DFT results

When PbMoV2 (Ama2) is calculated with DFT-LDA, the density of states within about 0.2 eV of the Fermi energy is 0.612 states/eV per atom.
We ran r2SCAN meta-GGA on RhIrSi2 (P21/m) (+1% (010) biaxial strain) (remark: doubtful: the average over energy may be far from the value at the Fermi level itself, and can even change the other way) and found that its density of states within about 0.2 eV of the Fermi energy is 0.299 states/eV per atom.
As measured, unstrained Sn2Fe3 (rhombohedral, R-3m) has an ordered moment of 2.02 μB (for Fe, 4.2 K). We ran r2SCAN meta-GGA on Sn2Fe3 (R-3m) (-3% (0001) biaxial strain) and found that its density of states within about 0.2 eV of the Fermi energy is 0.462 states/eV per atom, its spin polarization near E_F is -21.59 % and its maximum site-projected spin moment is 2.343 μB.
We ran WC on CuO (R3m) (+2.4% (0001) biaxial strain) and found that its density of states within about 0.2 eV of the Fermi energy is 1.257 states/eV per atom.
We ran DFT (PBEsol) on Pt2Pd2Rh (C2/m) and found that its density of states within about 0.2 eV of the Fermi energy is 1.849 states/eV per atom.
We ran AM05 on Ni2Au2W (C2/m) (keeping the WPt2Ni2 lattice) and found that its density of states within about 0.2 eV of the Fermi energy is 0.616 states/eV per atom.
We ran DFT-LDA on Au4W (I4/m) (under uniaxial strain of -1% in the [100] direction) (remark: doubtful: the average over energy may be far from the value at the Fermi level itself, and can even change the other way) and found that its density of states within about 0.2 eV of the Fermi energy is 0.975 states/eV per atom.
When Zn2Al2Au2Sc3 (Cm) is calculated with optB88-vdW, the density of states within about 0.2 eV of the Fermi energy is 0.611 states/eV per atom.
When ZnLi3 (Fm-3m) is calculated with r2SCAN meta-GGA, the density of states within about 0.2 eV of the Fermi energy is 0.431 states/eV per atom, the average Fermi velocity is 7.936 10⁵ m/s, the polycrystalline shear modulus in the Voigt-Reuss-Hill approximation is 8.45 GPa, the Hill-averaged Young's modulus is 22.71 GPa, the stiffness matrix element C11 is 26.49 GPa and the stiffness matrix element C12 is 22.89 GPa.
We ran GAM on Ti2BiSb3 (Fmm2) (-0.5% biaxial strain in the (001) plane) and found that its density of states within about 0.2 eV of the Fermi energy is 0.482 states/eV per atom, its energy difference ΔE with respect to the unstrained lattice is 1.035 meV/atom and its avg. in-plane stress (+ = tension) is -0.888 GPa.
When BaIr (Pnma) is calculated with OFR2, the density of states within about 0.2 eV of the Fermi energy is 0.428 states/eV per atom and the energy difference ΔE with respect to the R-3m phase is 13.72 meV/atom.
When AlMgY2 (P4/mmm) is calculated with DFT-LDA, the density of states within about 0.2 eV of the Fermi energy is 0.697 states/eV per atom and the average Fermi velocity is 2.840 10⁵ m/s.
When CoNb (Pm-3m) is calculated with HSE06 hybrid DFT, the density of states within about 0.2 eV of the Fermi energy is 0.268 states/eV per atom, the spin polarization near E_F is 19.11 % and the maximum site-projected spin moment is 1.861 μB.
We ran DFT (PBEsol) on hcp Ru (P63/mmc) and found that its density of states within about 0.2 eV of the Fermi energy is 0.796 states/eV per atom and its average Fermi velocity is 6.559 10⁵ m/s.
When As4Te3 (R-3m) (keeping the As4Se3 lattice) is calculated with HSE06+D3(BJ), the density of states within about 0.2 eV of the Fermi energy is 0.159 states/eV per atom.
We ran r2SCAN meta-GGA on In2Ga2La2O (I4/mmm) (remark: doubtful: the average over energy may be far from the value at the Fermi level itself, and can even change the other way) and found that its density of states within about 0.2 eV of the Fermi energy is 0.569 states/eV per atom.
When FeMn3Y2Si4 (P-4m2) (shear strain of +4.5% between the [001] and [110] directions) is calculated with EV93, the density of states within about 0.2 eV of the Fermi energy is 0.516 states/eV per atom, the spin polarization near E_F is -17.22 % and the maximum site-projected spin moment is 2.125 μB.
When UNI (P4/nmm) is calculated with rev-vdW-DF2 (remark: doubtful), the density of states within about 0.2 eV of the Fermi energy is 1.382 states/eV per atom and the spin polarization near E_F is 99.93 %.
We ran v2-sregTM on Cu5AuAg2 (Amm2) and found that its density of states within about 0.2 eV of the Fermi energy is 0.284 states/eV per atom.
We ran r2SCAN meta-GGA on Cu2Pd5Cr (I4/mmm) (remark: not the ground state) and found that its density of states within about 0.2 eV of the Fermi energy is 0.947 states/eV per atom, its spin polarization near E_F is 38.49 %, its polycrystalline shear modulus in the Voigt-Reuss-Hill approximation is 54.50 GPa, its Hill-averaged Young's modulus is 147.6 GPa, its stiffness matrix element C11 is 218.9 GPa and its stiffness matrix element C12 is 135.3 GPa.
When TaSe2 (R-3m) is calculated with DFT-LDA, the density of states within about 0.2 eV of the Fermi energy is 0.575 states/eV per atom.
When TaAl2C2 (Immm) is calculated with r2SCAN+SOC, the density of states within about 0.2 eV of the Fermi energy is 0.350 states/eV per atom.
We ran rMS-RPBEl on CoIrAgCu (Pmm2) and found that its density of states within about 0.2 eV of the Fermi energy is 0.747 states/eV per atom, its average Fermi velocity is 3.836 10⁵ m/s, its spin polarization near E_F is -20.62 % and its maximum site-projected spin moment is 1.933 μB.
We ran HSE06 hybrid DFT on Hf4InAl (Cmmm) and found that its density of states within about 0.2 eV of the Fermi energy is 0.302 states/eV per atom.